Computed values

molybdenum monocarbide (space group P$\bar{6}$m2, #187), Ti diffusion via vacancies, replacing molybdenum, with a molybdenum-site vacancy as its partner by r²SCAN (remark: not checked against measurements) => solute-vacancy binding energy (positive if they attract) 0.32 eV
Ni$_{2}$Al$_{3}$ (space group P$\bar{3}$m1, #164), Zn diffusion via vacancies, replacing nickel, with a nickel-site vacancy as its partner by r²SCAN (remark: not checked against measurements) => solute-vacancy binding energy (positive if they attract) 0.11 eV
vanadium aluminium carbide (space group P6$_{3}$/mmc, #194), Cd diffusion via vacancies, replacing aluminum, with an aluminum-site vacancy as its partner by optB86b-vdW on r2SCAN geometries (remark: not checked against measurements) => solute-vacancy binding energy (positive if they attract) 0.01 eV
MoP (space group P-6m2), Sn migration by the vacancy mechanism, on Mo's site, paired with a vacancy of Mo by PBEsol on r2SCAN geometries (remark: not checked against measurements; a structure wasn't relaxed in its final electronic state) => solute-vacancy binding energy (positive if they attract) 0.48 eV